| crystal | case | theory | remark | result |
|---|---|---|---|---|
| amorphous Ni<sub>50</sub>Ta<sub>50</sub> with one Ta atom replaced by In | mean value over the sites sampled | r2SCAN | not checked against measurements; a learned potential made the glass; only 2 sites gave a value; sites were chosen for an easy hop of the host's atom | binding energy to a neighbouring Ta vacancy (positive if they attract) 0.55 eV; barrier to hop into a neighbouring Ta vacancy 0.12 eV |
| amorphous Ta<sub>40</sub>W<sub>35</sub>Si<sub>25</sub> with one Ta atom replaced by Hf | mean value over the sites sampled | PBEsol on r2SCAN geometries | not checked against measurements; a learned potential made the glass; only 2 sites gave a value; sites were chosen for an easy hop of the host's atom | binding energy to a neighbouring Ta vacancy (positive if they attract) 0.31 eV; barrier to hop into a neighbouring Ta vacancy 0.57 eV; activation energy of the vacancy hop relative to Ta's own (barrier difference less binding) -0.61 eV |
| amorphous Ta<sub>39</sub>Al<sub>14</sub>N<sub>47</sub> with one Ta atom replaced by Y | mean value over the sites sampled | r2SCAN | not checked against measurements; a learned potential made the glass; some hops don't start from their lowest state; sites were chosen for an easy hop of the host's atom | binding energy to a neighbouring Ta vacancy (positive if they attract) 0.34 eV; barrier to hop into a neighbouring Ta vacancy 0.82 eV; activation energy of the vacancy hop relative to Ta's own (barrier difference less binding) -1.21 eV |